DFT results

low-density a-InGaZnO4 model with ρ = 5.24 g·cm⁻³, Zn atom (with a share of the trapped electrons; neighbours O at 1.95, 1.97 and 1.99 Å; nearest metal Ga at 2.44 Å; 1.52 Å from the defect) at an O vacancy (charge 0; the missing O was bonded to 2 Ga and 1 Zn; nearest metals Zn at 1.5 Å, Ga at 1.5 Å, Ga at 2.6 Å, In at 3.3 Å and In at 3.8 Å)
functional: r²SCAN
remark: a learned potential made the glass; includes a lasting rearrangement of the glass
gain of s electrons in the atom's sphere (relative to the same atom without the defect): 0.05